Simulation summary

compound  symmetry  case  theory  result
MgZr2O5  Cmcm, orthorhombic  -  HSE06 hybrid DFT  calculated least direct gap 6.17 eV
CsZnInSe3  Cmcm, orthorhombic  (010) slab  r²SCAN+rVV10  surface energy 0.3 J/m2
cubic double perovskite barium magnesium tungstate  -  -  G0W0@r²SCAN  calculated band gap by G0W0 4.78 eV
thallium tantalum selenide  I-43m, cubic  -  a fit to the RPA's screening (on r²SCAN's bands)  inverse range of the screening 1.16 Å⁻¹